formula	space group	system	functional	ionization potential [eV]
zinc telluride ZnTe	-	(10-10) surface slab, about 11 Å thick	HSE06@PBE	5.6
beta-TaNO	-	(001) facet, 10.1 Å film	HSE06@PBE	7.6
MoWTe4	C2/m	sheet, 2 layers	LDA	5.1
In2GaSb2As	Cm	(010) surface, 6.7 Å film	r²SCAN	5.0
Mg$_2$AsI	R3m	(11-20) facet, 4.4 Å film	HSE06	5.7
monoclinic AgInCl4	C2/m, No. 12	ultrathin sheet, 2-layer	PW91	6.6
indium gallium arsenide InGaAs$_2$	P3m1	(11-20) facet, 4.1 Å film	PBEsol	5.4
CdZnSSe	P3m1	(11-20) facet, 4.0 Å film	PBE	6.1